With ωB97X-D3(BJ), we obtain for the reactant complex of the gas-phase oxidative addition RhCp + H2S → RhHCp(SH) (triplet) a S-H distance (bond that the reaction breaks) of 1.35 Å, a S-H Mayer bond order (bond that the reaction breaks) of 0.95, a Rh-S distance (bond that the reaction forms) of 2.33 Å, a Rh-S Mayer bond order (bond that the reaction forms) of 0.63, a Rh-H distance (bond that the reaction forms) of 3.02 Å and a Rh-H Mayer bond order (bond that the reaction forms) of 0.00.